compound, space group, case, functional, result
CaB4O7, Pmn21, "(110) surface, ending in BO over 2 O", DFT-r2SCAN, energy separation of unfilled surface states below the conduction-band bottom 0.86 eV; isotropic part of the surface stress tensor (positive for tension) -1.2 N/m
NiTa2O6(001) slab, P4_2/mnm, "top layer half a layer of NiO2, then TaO2, from the bulk band edges", r2SCAN+U, electron affinity 3.23 eV
pyrite-type OsS2, Pa-3, "(111) surface, ending in 3 S over S", DFT-r2SCAN, perpendicular relaxation of the outermost sulfur atoms away from the slab's central plane -0.21 Å
InAl3As4, P-43m, As on In's site, r2SCAN with HSE06 band edges, luminescence band width at 300 K for capture of an electron by the defect with charge +1 0.23 eV